crystal; symmetry; system; theory; remark; result
free-standing α-Al2O3(01-12) slab (corundum, R-3c) with 6 cation layers; -; indices in the a, b, c = 4.8, 4.8, 13.0 Å setting, adsorbate-free; PBEsol on r²SCAN+rVV10 geometries; not checked against measurements; "specific surface energy (mean of both faces) 1.8 J m⁻²; energy relative to the bulk α (corundum, R-3c) phase 464.9 meV per cation; vacuum-level difference ΔE_vac between the two sides (absolute value) 0.01 eV"
vacuum-separated HfO2 (001) slab containing 6 cation planes and constructed from the antipolar orthorhombic structure (space group Pbca); -; indexing cell 10.0 × 5.2 × 5.0 Å, biaxial strain: +1.5%, adsorbates: none; r²SCAN on r²SCAN+rVV10 geometries; not checked against measurements; "specific surface energy (mean of both faces, relative to the equally strained crystal) 1.9 J m⁻²; energy relative to the unstrained bulk monoclinic (P21/c) phase 603.3 meV per cation; excess energy of the equally strained parent bulk over the zero-strain bulk monoclinic polymorph (P21/c) 61.3 meV per cation; vacuum-level difference ΔE_vac between the two sides (absolute value) 0.00 eV"
TiSi; Pnma, #62; (111) face, outer planes as cut: Si/Ti/Si/Si at depths of 0.0/0.1/0.8/1.1 Å, axes: 6.5 × 3.6 × 5.0 Å; r²SCAN+rVV10//rev-vdW-DF2; not checked against measurements; specific surface energy (at mid-range chemical potentials) 2.5 J m⁻²
ZrSi2; Cmcm, #63; (010) face, outer planes as cut: Si/Si/Zr/Si2 at depths of 0.0/1.6/2.3/4.5 Å, axes: 3.7 × 14.8 × 3.7 Å; optB88-vdW//rev-vdW-DF2; not checked against measurements; specific surface energy (at mid-range chemical potentials) 1.9 J m⁻²
TiSi2; Fddd, #70; (100) face, axes: 4.8 × 8.3 × 8.5 Å; rev-vdW-DF2; not checked against measurements; specific surface energy 2.3 J m⁻²
free-standing ZrO2 slab (parent phase: monoclinic P21/c, orientation: (001), cation layers: 6); -; pristine surfaces, ε_biaxial = -3%; r²SCAN+rVV10; not checked against measurements; "specific surface energy (mean of both faces, relative to the equally strained crystal) 1.7 J m⁻²; energy relative to the unstrained bulk monoclinic (P21/c) phase 519.8 meV per cation; excess energy of the equally strained parent bulk over the zero-strain bulk monoclinic polymorph (P21/c) 82.0 meV per cation; vacuum-level difference ΔE_vac between the two sides (absolute value) 0.00 eV"
free-standing Hf0.5Zr0.5O2 slab (parent phase: monoclinic P21/c, orientation: (001), cation layers: 6); -; alternating Hf and Zr planes, bare surfaces; r²SCAN on r²SCAN+rVV10 geometries; not checked against measurements; "specific surface energy (mean of both faces) 1.7 J m⁻²; energy difference E − Em (m: bulk monoclinic P21/c phase) 462.4 meV per cation; energy of the uncleaved crystal above the bulk monoclinic phase (space group P21/c) 0.3 meV per cation; vacuum-level difference ΔE_vac between the two sides (absolute value) 0.10 eV"
NiSi2; -; (221) face, unreconstructed fluorite lattice, miscut from (111), terraces capped by a whole Si-Ni-Si triple layer, energetically preferred edge in PBEsol with chemical potentials halfway between their limits, 6-coordinate Ni as the most undercoordinated atom, bulk stoichiometry preserved; DFT-PBEsol; not checked against measurements; specific surface energy 1.3 J m⁻²
unsupported (001) thin film of brookite-phase TiO2 with 7 cation layers; -; indices in the a, b, c = 9.2, 5.4, 5.1 Å setting, adsorbate-free; PBEsol on r²SCAN+rVV10 geometries; not checked against measurements; "specific surface energy (mean of both faces) 1.0 J m⁻²; vacuum-level difference ΔE_vac between the two sides (absolute value) 0.00 eV"
ScSi; Cmcm; (010) surface, outer planes as cut: Sc/Sc/Si/Si at depths of 0.0/2.2/2.8/4.4 Å, axes: 4.0 × 9.9 × 3.7 Å; rev-vdW-DF2; not checked against measurements; "specific surface energy (at mid-range chemical potentials) 2.9 J m⁻²; specific surface energy (Si-poor limit) 2.3 J m⁻²; specific surface energy (Si-rich limit) 3.5 J m⁻²"
(0001)-cut slab of B4 (wurtzite, P63mc) AlN with 6 cationic layers and vacuum on both sides; -; (2×2) surface cell of 33 Å², Cl⁻ added to the positive face and H⁺ to the negative face, 3 of each; r²SCAN on r²SCAN+rVV10 geometries; not checked against measurements; "specific surface energy (mean of both faces, relative to the crystal and free HCl at 0 K) 0.1 J m⁻²; total energy referenced to the bulk P63mc wurtzite crystal and isolated HCl molecules (T = 0 K) 12.5 meV per cation; E_ads per charge pair put on the faces of the bare film by taking up HCl (negative if favourable) -5.212 eV"
(100)-cut slab of B1-MgO (Fm-3m) with 8 cationic layers and vacuum on both sides; -; 2×2 lateral supercell (A = 35 Å²), top and bottom surfaces each carrying 1 NH3; LDA on r²SCAN+rVV10 geometries; not checked against measurements; "specific surface energy (mean of both faces, relative to the crystal and free NH3 at 0 K) 0.9 J m⁻²; energy relative to the bulk rock salt (Fm-3m) phase and free NH3 at 0 K 119.8 meV per cation; total-energy change on adsorption per NH3 added to the pristine slab (negative if stabilizing) -0.694 eV"
Al5W; P6322, #182; (10-11) face, outer planes as cut: Al/Al/Al/Al at depths of 0.0/0.3/0.6/1.0 Å, number 3 by rising energy of 3 such terminations, which differ deeper down; RPBE//rev-vdW-DF2; not checked against measurements; specific surface energy (at mid-range chemical potentials) 1.4 J m⁻²
a free-standing (10-10) film of 6 cation layers cut from wurtzite (P63mc) GaN; -; 2×1 cell, with 2 HF taken up on each face per 33 Å² cell; LDA on r²SCAN+rVV10 geometries; not checked against measurements; "specific surface energy (mean of both faces, relative to the crystal and free HF at 0 K) -0.8 J m⁻²; total energy referenced to the bulk P63mc wurtzite crystal and isolated HF molecules (T = 0 K) -141.1 meV per cation; total-energy change on adsorption per HF added to the pristine slab (negative if stabilizing) -2.822 eV"
WSi2; I4/mmm, #139; (101) face, outer planes as cut: Si/W/Si/Si at depths of 0.0/1.0/2.0/3.0 Å, axes: 3.2 × 3.2 × 7.9 Å; rev-vdW-DF2; not checked against measurements; specific surface energy 2.3 J m⁻²
free-standing α-Ga2O3(0001) slab (corundum, R-3c) with 4 cation layers; -; indices in the a, b, c = 5.0, 5.0, 13.4 Å setting, adsorbate-free; r²SCAN on r²SCAN+rVV10 geometries; not checked against measurements; "specific surface energy (mean of both faces) 1.3 J m⁻²; energy relative to the bulk β (C2/m) phase 453.9 meV per cation; energy of the crystal that it was cut from relative to the bulk β (C2/m) phase 28.6 meV per cation; vacuum-level difference ΔE_vac between the two sides (absolute value) 0.00 eV"